Calculated properties

According to r²SCAN, a (105)-oriented surface of CaZnBi2 in I4/mmm, tetragonal has a work function of 3.68 eV.